Relaxed structures from a DFT study of the aqueous oxidation of the Si-Si bond of SiH2(OH)-SiH3 (a cluster model of silicon) by ClO⁻; 3 further explicit waters

They can include metastable forms and fragments. Learned potentials proposed many of the starting structures.

The reactants' complex (1 Cl, 12 H, 5 O and 2 Si atoms, charge -1, singlet), relaxed in B3LYP-D4 in a continuum of water:
20
pbc="F F F"
O 0.62 -0.525 0.971
Si 2.047 0.082 0.403
Si 2.398 -0.466 -1.86
O -1.467 -0.189 -0.455
Cl -1.565 -1.465 -1.574
O -0.876 2.11 -1.697
O -0.937 -0.361 3.301
O -3.17 -0.457 1.573
H -0.216 -0.406 0.385
H 3.132 -0.501 1.236
H 2.111 1.564 0.557
H 3.772 -0.058 -2.267
H 2.263 -1.93 -2.086
H 1.43 0.234 -2.746
H -1.091 1.24 -1.261
H -0.075 1.933 -2.211
H -1.783 -0.371 2.802
H -0.265 -0.407 2.587
H -2.59 -0.353 0.764
H -3.74 0.326 1.577

The products' complex (1 Cl, 12 H, 5 O and 2 Si atoms, charge -1, singlet), relaxed in B3LYP-D4 in a continuum of water:
20
pbc="F F F"
O -1.002 1.282 -1.011
Si -1.659 0.97 0.458
Si 0.654 0.608 2.516
O -0.565 0.233 1.453
Cl 2.085 -1.738 -1.762
O 1.894 1.342 -0.922
O -0.085 -2.477 0.437
O -0.682 -0.69 -2.751
H -0.927 0.533 -1.676
H -2.803 0.043 0.337
H -2.031 2.273 1.045
H 1.852 -0.179 2.151
H 0.946 2.06 2.446
H 0.215 0.248 3.884
H 0.925 1.464 -0.943
H 2.01 0.395 -1.153
H -0.299 -1.61 0.825
H 0.609 -2.273 -0.229
H -1.326 -1.402 -2.614
H 0.189 -1.083 -2.492

An intermediate (1 Cl, 12 H, 5 O and 2 Si atoms, charge -1, singlet), relaxed in B3LYP-D4 in a continuum of water:
20
pbc="F F F"
O 0.83 -0.147 -2.076
Si -0.391 -1.039 -1.103
Si -1.619 0.957 -0.69
O -1.683 -1.78 0.084
Cl -1.553 -3.481 0.379
O 2.352 1.286 -0.397
O -1.006 -0.623 2.557
O 1.461 0.671 2.136
H 0.49 0.315 -2.857
H -0.837 -1.946 -2.199
H 0.695 -1.553 -0.226
H -1.883 1.618 -2.005
H -2.933 0.851 0.003
H -0.793 1.92 0.092
H 3.268 0.991 -0.513
H 1.827 0.776 -1.075
H -1.266 -1.047 1.71
H -0.147 -0.184 2.369
H 1.423 1.528 2.589
H 1.766 0.886 1.219
